DFT results

the gas-phase ion-pair formation e⁻ + ScMe2 → ScMe⁺ + CH3⁻ + e⁻ by CCSD(T)//ωB97X-D3(BJ) (remark: not checked against measurements) => reaction threshold energy from thermochemistry at 0 K 8.90 eV
the gas-phase dissociative ionization e⁻ + GaH2(NMe2) → GaH(NMe2) + H⁺ + 2 e⁻ by B2GP-PLYP-D3(BJ)//ωB97X-D3(BJ) (remark: not checked against measurements) => reaction threshold energy from thermochemistry at 0 K 16.99 eV